First-principles data

We ran HSEsol on orthorhombic O<sub>2</sub>Sr (space group Cmcm) (+2.25% strain applied along the [001] axis) and found that its computed E<sub>g</sub> is 4.34 eV. When HgS (P3221) is measured, the band gap is 2.1 eV (cinnabar (alpha), direct). When alpha-HgS is calculated with r²SCAN+D3(BJ), the computed E<sub>g</sub> is 1.60 eV. We ran hybrid DFT (HSE06) on cubic AlPd<sub>2</sub>V (space group Fm-3m) (remark: not the ground state) and found that its computed E<sub>g</sub> is 0.00 eV. When monoclinic Pb<sub>4</sub>SSeSn<sub>2</sub>Te<sub>4</sub> (space group C2) is calculated with PBE0, the computed E<sub>g</sub> is 1.16 eV. When tetragonal BInN<sub>2</sub> (space group P-4m2) (ε = +3% along [001], all other strain components zero) is calculated with MS2, the computed E<sub>g</sub> is 0.60 eV. We ran hybrid DFT (HSE06) on Rb2MgZnF6 (space group Fm-3m) and found that its computed E<sub>g</sub> is 8.10 eV. When tetragonal Cu<sub>4</sub>S<sub>4</sub>Ti (space group I-42m) is calculated with HISS+SOC, the computed E<sub>g</sub> is 2.68 eV. Experimentally, IrTi (phase not stated) has a band gap of 0 eV (a metal, no gap). When orthorhombic IrTi (space group Pmma) is calculated with v2-sregTM, the computed E<sub>g</sub> is 0.00 eV.